DFT results

- In6As5Sb (Cm): PET-OMAD-S (machine-learned potential) elastic Debye temperature 224.9 K
- SnSi₂(1 1 0) surface (Imma, orthorhombic), H-terminated 9.7 Å slab: DFT (PBE) distance between the film's outermost nuclei other than H 9.047 Å, shortest distance between two atoms other than H 2.359 Å
- 2H-WSe2 (P63/mmc), Br substituting for Se, under +1% of biaxial strain in the (0001) plane, 6.25% Br: HSEsol theoretical gap between filled and empty levels 0.000 eV
- HfCoNiSi₂(1 0 0) surface (I4̄m2, tetragonal), 3.7 Å thick film: DFT (PBE) surface energy 2.25 J/m2
- GeSi₃C(0 1 0) surface (Cm, monoclinic), 5.3 Å thick film: DFT (PBE) density of states within about 0.2 eV of the Fermi level 0.250 states/eV per atom
- CrSe (P63/mmc), (11-20) surface, 5.5 Å film: DFT (PBE) (remark: not the ground state; doubtful: it includes the strain energy of another functional's geometry) surface energy 0.58 J/m2
- CoAgCu₂Al₆ (P3m1, trigonal), magnesium-on-copper substitution (next to 3 Ag and 8 Al), 1 of 6 replaced: DFT (PBEsol) substitution energy 2.00 eV
- B19 TiAu(1 1 0) surface (Pmma, orthorhombic), 7.3 Å thick film: DFT (r2SCAN) net moment 0.54 μB/atom
- Al₄AsPSb₂ (Pm, monoclinic): PBE+D4 hole mass (harmonic mean over directions) 0.326 m_e, highest zone-centre vibration of the computed cell 412.9 cm⁻¹, energy of mixing from Al2AsSb and Al2PSb in the Pmn21 structure 1.842 meV/atom
- PtCdAl₄ (C2/m, monoclinic): DFT (PBEsol) volume 18.6 Å³/atom
- SnGe2 (P3m1), neutral F interstitial, 24-atom cell: DFT (PBE) largest shift of a host atom 0.040 Å
- potassium bismuth sulfide (KBiS₂) (R3̄m, rhombohedral), (101̄0) facet, 6.0 Å thick film: PET-OMat-S (machine-learned potential) surface energy 0.65 J/m2